[r2SCAN on r2SCAN+rVV10 geometries] pristine Rh(111), C atom (in C8H13Pt; bonded to 3 C and Pt) of the adsorbed product of the step Pt(MeCp)Me3 → Pt(MeCp)Me2* + Me*, surface coverage 1.01 nm⁻² (remark: the product may have lower forms; a charge-transfer final state, so the main line may lie higher): Bader charge of C with the core hole (hole charge included) = -1.20 e, C atomic spin moment (core-hole state) = 0.00 μB, extra electrons in the adsorbate's Bader volumes with the core hole relative to the ground state (overestimate of charge transfer) = 0.89
[r2SCAN+rVV10//rev-vdW-DF2] adsorbed cyclo-CCCHCH(O)CH on the (100) surface of iridium (remark: the same calculation in rev-vdW-DF2 missed its lab check): formation energy relative to H2O(g), CH4(g) and H2(g) = 5.99 eV